Simulation summary

Calculations on manganese tetrathiomolybdate (P$\bar{6}$m2, No. 187) with r²SCAN+rVV10 yield a quadrupole coupling size (Mo) of 4.19 MHz and a highest NQR line (Mo) of 1.26 MHz.

With DFT-r2SCAN, we obtain for herderite (CaBe(PO$_4$)F) a quadrupole coupling size (Be) of 0.204 MHz, a highest NQR line (Be) of 0.116 MHz, a field gradient Vzz (P) of -2.12 ×10²¹ V/m², a field gradient's asymmetry (P) of 0.55, a field gradient Vzz (F) of 5.24 ×10²¹ V/m² and a field gradient's asymmetry (F) of 0.88.

Calculations on zirconium monosulfide (P4/nmm, No. 129) with DFT-r2SCAN yield a quadrupole coupling size (S) of 3.01 MHz and a highest NQR line (S) of 1.50 MHz.

With DFT-r2SCAN, we obtain for NbVW$_6$ (P4/mmm, No. 123) a quadrupole coupling size (V) of 0.489 MHz and a highest NQR line (V) of 0.105 MHz.